r2SCAN gives P migration by the interstitial mechanism in IrSi in Pnma (at rest P takes a site of Si and pushes that atom out) (remark: not checked against measurements; the lowest interstitial has a host atom off its site, which may take a high barrier to reach; in the undisturbed crystal it would dissolve less, bind to vacancies more strongly and perhaps move faster; one hop wasn't confirmed by a DFT saddle, so a barrier may be higher) an activation energy for migration in the (001) plane neglecting zero-point energy of 1.63 eV and a migration energy E_m within the (001) plane including zero-point energy of 1.62 eV. r2SCAN molecular dynamics predicts that the recoil ejection of HfF4 from the surface of reconstructed bare monoclinic HfO₂(001) with O then replaced by 2 F at 11.4 per nm² (E_kick = 19.1 eV away from the surface along its normal, on HfF₄ as a whole incl. bridging ligands, single run, 2 Hf-O, 1 Hf-F and 4 F-Hf anchoring bonds, Hf 1.22 Å below the topmost atom, 1.06 nm² cell, 0 K) (remark: may be off, as the trajectory didn't conserve energy well) has a restoring force on HfF₄ at 14.78 fs of 7.69 eV/Å, a restoring force on HfF₄ at 29.65 fs of 6.17 eV/Å, a restoring force on HfF₄ at 47.9 fs of 4.29 eV/Å, a restoring force on HfF₄ at 64.85 fs of 3.21 eV/Å, a restoring force on HfF₄ at 85.54 fs of 2.34 eV/Å and a restoring force on HfF₄ at 108.88 fs of 2.32 eV/Å. r2SCAN+rVV10 predicts that the reaction N-H* + Ti(NMe2)4 → N-Ti(NMe2)3* + HNMe2 (first ligand exchange) on (101̄0)-oriented GaN functionalized with a single NH₂ at every surface Ga site and a single H at every surface N site (0.99 nm² supercell) has a zero-point energy correction to the activation barrier from the adsorbed state of -0.11 eV, a ΔZPE‡ relative to the separated reactants of -0.09 eV, a zero-point correction to the adsorption energy of the unreacted molecule of 0.02 eV and a ΔZPE (separated reactants → separated products) of 0.00 eV. r2SCAN predicts that near-interface V_Al, SiO₂ on the polar faces of Al₀.₂₅Ga₀.₇₅N (1.4 Å into the Al0.25Ga0.75N from interface 2, the N face, (000-1), of Al0.25Ga0.75N against SiO2, at a site bonded to 4 N, Fermi level at the VBM of Al0.25Ga0.75N, against fcc Al) (remark: one site in one model; the defect moves or rebonds away from this site; includes a wider rearrangement of the stack; not checked against measurements) has a ΔH_f (q = +3) of 6.64 eV, a ΔH_f (q = +1) of 7.58 eV and a ΔH_f (q = 0) of 9.04 eV.